First-principles data

Task: estimate the optB88-vdW result for YSc2In3N6 [I4mm] (remark: doubtful: it includes the strain energy of another functional's geometry).
Answer: relative energy taking the P4mm atomic ordering with 40% unlike-species pairs as zero -5.509 meV atom⁻¹